Simulation summary

* rhombohedral Zn$_{4}$HgTe$_{5}$ [R3m], 1 GPa: GGA-PBEsol (remark: without LO-TO splitting) highest phonon wavenumber at q = 0 (without LO–TO splitting) 200 cm⁻¹
* tetragonal CaGeN [P4/nmm], +3% uniaxial deformation along [001]: r²SCAN (remark: without LO-TO splitting) highest phonon wavenumber at q = 0 (without LO–TO splitting) 700 cm⁻¹